Computed values

Q: What does r²SCAN give for S substituting for O adjacent to C substituting for O in alpha-quartz silicon(IV) oxide (charge 0, C1 symmetry, atom: the defect's C, with 1 S and 2 Si as neighbours)?
A: The largest principal self-force constant with all other atoms frozen is 44.4 eV/Å², the on-site force constant along the intermediate principal axis (all other atoms fixed) is 25.1 eV/Å² and the minimum principal value of the onsite force-constant tensor Φii (all other atoms clamped) is 5.64 eV/Å².

Task: estimate the r²SCAN result for a C substitutional adjacent to an Au substitutional in elemental silicon-I (charge 0, Cs but nearly C3v symmetry, atom: the defect's C, with 3 Si and 1 Au as neighbours).
Answer: largest principal self-force constant with all other atoms frozen 16.1 eV/Å², on-site force constant along the intermediate principal axis (all other atoms fixed) 15.7 eV/Å² and minimum principal value of the onsite force-constant tensor Φii (all other atoms clamped) 10.2 eV/Å²